DFT results

HSE06 on r2SCAN geometries run on a-InGaZnO4 (cooling rate 270 K/ps), O atom (bonded to 2 In and 1 Ga at 1.86 to 2.18 Å), pristine, quenched model 7 (remark: such values missed their lab check; a learned potential made the glass; the sign means little, as η is near 1) finished: ¹⁷O quadrupole coupling constant (C_Q) = 4.54 MHz
r²SCAN run on amorphous In-Ga-Zn oxide (In:Ga:Zn = 1:3:2), O atom (bonded to 1 Ga and 2 Zn; 2.65 Å from the defect) at an O vacancy holding one H (charge -1; as H on metal; the missing O was bonded to 1 In and 3 Ga; nearest metals Ga at 1.8 Å, Ga at 2.2 Å, In at 2.2 Å, Ga at 2.4 Å and Ga at 3.0 Å) (remark: such values missed their lab check; a learned potential made the glass; metals trap two of the electrons, and in HSE06 such forms are almost never as stable as charge +1; includes a lasting rearrangement of the glass) finished: ¹⁷O quadrupole coupling constant (C_Q) = -3.06 MHz, asymmetry η_Q of the quadrupole coupling tensor = 0.85
r²SCAN run on amorphous In-Zn oxide (In:Zn = 1:2), O atom (bonded to 1 In and 3 Zn at 1.91 to 2.21 Å), defect-free, quenched sample 2 (remark: such values missed their lab check; a learned potential made the glass) finished: ¹⁷O quadrupole coupling constant (C_Q) = 4.80 MHz, asymmetry η_Q of the quadrupole coupling tensor = 0.29
r²SCAN run on amorphous gallium-zinc oxide (2:1 Ga:Zn), O atom (bonded to 1 Ga and 3 Zn at 1.90 to 2.08 Å), pristine, quenched model 2 (remark: such values missed their lab check; a learned potential made the glass; the sign means little, as η is near 1) finished: ¹⁷O quadrupole coupling constant (C_Q) = -2.57 MHz, asymmetry η_Q of the quadrupole coupling tensor = 0.97
LAK on r2SCAN geometries run on a-Ga2O3, O atom (bonded to 3 Ga; 2.76 Å from the defect) at interstitial H (charge +1; as a hydroxyl; nearest metals Ga at 2.4 Å, Ga at 2.5 Å, Ga at 2.8 Å, Ga at 3.3 Å and Ga at 3.3 Å) (remark: such values missed their lab check; a learned potential made the glass; includes a lasting rearrangement of the glass) finished: ¹⁷O quadrupole coupling constant (C_Q) = 4.68 MHz
LAK on r2SCAN geometries run on amorphous In-Ga-Zn oxide (In:Ga:Zn = 3:1:2), O atom (bonded to 3 In and 1 Ga at 2.00 to 2.45 Å), defect-free, quenched sample 6 (remark: such values missed their lab check; a learned potential made the glass) finished: ¹⁷O quadrupole coupling constant (C_Q) = -1.86 MHz
r²SCAN run on In-Ga-Zn oxide (amorphous, 1:2:1 metal atomic ratio), O atom (bonded to 3 Ga; to 1 In and 2 Ga without the defect; 2.85 Å from the defect) at interstitial H (charge -1; as a hydroxyl; nearest metals Zn at 2.3 Å, Ga at 2.4 Å, Zn at 2.9 Å, In at 2.9 Å and Ga at 3.0 Å) (remark: such values missed their lab check; a learned potential made the glass; metals trap two of the electrons, and in HSE06 such forms are almost never as stable as charge +1; includes a lasting rearrangement of the glass) finished: ¹⁷O quadrupole coupling constant (C_Q) = 5.46 MHz, asymmetry η_Q of the quadrupole coupling tensor = 0.30
LAK on r2SCAN geometries run on amorphous indium-zinc oxide (1:3 In:Zn), O atom (bonded to 2 In and 1 Zn; 2.82 Å from the defect) at an O vacancy (charge 0; the missing O was bonded to 4 Zn; nearest metals Zn at 1.5 Å, Zn at 1.9 Å, Zn at 2.2 Å, Zn at 2.3 Å and Zn at 3.3 Å) (remark: such values missed their lab check; a learned potential made the glass; includes a lasting rearrangement of the glass) finished: ¹⁷O quadrupole coupling constant (C_Q) = 3.47 MHz